Compound, Symmetry, System, Functional, Remark, Result
Al₃NiPt, P3m1, "(11-20) face, 6.2 Å thick layer", DFT-PBE, -, mean nearest-neighbor separation 2.468 Å; slab thickness between the outermost nuclei 4.247 Å; closest atom–atom distance 2.404 Å
GaP, R-3m, "(0001) face, 12.9 Å thick layer", DFT-PBE, -, mean nearest-neighbor separation 2.343 Å; slab thickness between the outermost nuclei 10.48 Å; closest atom–atom distance 2.291 Å
BaN2, C2/c, "(010) surface, 8.7 Å film", DFT (r2SCAN), -, mean nearest-neighbor separation 1.702 Å; slab thickness between the outermost nuclei 7.404 Å; closest atom–atom distance 1.196 Å
Bi₂Sb₂Se₃Te₃, C2/m, "(010) face, 8.4 Å thick layer", DFT-PBEsol, -, mean nearest-neighbor separation 2.722 Å; slab thickness between the outermost nuclei 7.961 Å; closest atom–atom distance 2.625 Å
α-Ge₂Mo, -, "(001) face, 8.5 Å thick layer", DFT-PBEsol, -, mean nearest-neighbor separation 2.568 Å; slab thickness between the outermost nuclei 6.926 Å; closest atom–atom distance 2.513 Å
Al₆Co₂NiRu₃, P-3m1, "(10-10) face, 3.6 Å thick layer", DFT-PBEsol, -, mean nearest-neighbor separation 2.391 Å; slab thickness between the outermost nuclei 2.877 Å; closest atom–atom distance 2.314 Å
Cl₂Hg₃O₂, P2₁/c, "(001) face, 6.4 Å thick layer", DFT-PBE, "doubtful: the cells may differ in a second way, such as a distortion that only some of them made, so their differences needn't come from the stated change", mean nearest-neighbor separation 2.093 Å; slab thickness between the outermost nuclei 8.847 Å; closest atom–atom distance 1.986 Å
PbS₂Sn, Pmc2₁, "(110) face, 14.8 Å thick layer", DFT-PBE, -, mean nearest-neighbor separation 2.661 Å; slab thickness between the outermost nuclei 13.93 Å; closest atom–atom distance 2.557 Å
lautite (CuAsS), Pnma, "(001) surface, 8.1 Å film", DFT-PBEsol, -, mean nearest-neighbor separation 2.206 Å; slab thickness between the outermost nuclei 6.982 Å; closest atom–atom distance 2.128 Å
HfMoSi, Pnma, "(100) face, 13.8 Å thick layer", DFT-PBEsol, -, mean nearest-neighbor separation 2.553 Å; slab thickness between the outermost nuclei 12.69 Å; closest atom–atom distance 2.398 Å
RhAl3, P-6m2, "(11-20) surface, 7.3 Å film", DFT-PBEsol, -, mean nearest-neighbor separation 2.525 Å; slab thickness between the outermost nuclei 5.791 Å; closest atom–atom distance 2.435 Å
InSb-I, -, "(110) face, 13.7 Å thick layer", DFT (LDA), -, mean nearest-neighbor separation 2.788 Å; slab thickness between the outermost nuclei 12.02 Å; closest atom–atom distance 2.775 Å
S₂Se₂SnZr, Pm, "two-dimensional crystal, 1-layer slab", PBE+D3(BJ), -, mean nearest-neighbor separation 2.595 Å; geometric thickness (center to center of the outermost atoms) 3.231 Å; cell parameter a 3.695 Å; length of lattice vector b 6.544 Å
RuIr, P-6m2, "(11-20) surface, 6.8 Å film", DFT-PBEsol, -, mean nearest-neighbor separation 2.578 Å; slab thickness between the outermost nuclei 5.156 Å; closest atom–atom distance 2.574 Å
CMoSTi, P-6m2, "(11-20) face, 6.4 Å thick layer", DFT-PBE, -, mean nearest-neighbor separation 2.130 Å; slab thickness between the outermost nuclei 7.670 Å; closest atom–atom distance 1.964 Å
Mg₂Te₅Zn₃, R3m, "(010) face, 6.6 Å thick layer", DFT-PBEsol, -, mean nearest-neighbor separation 2.629 Å; slab thickness between the outermost nuclei 4.981 Å; closest atom–atom distance 2.558 Å